Simulation summary

HgMgSi2As4 (C2, monoclinic) | DFT (PBEsol) | volume 24 Å³/atom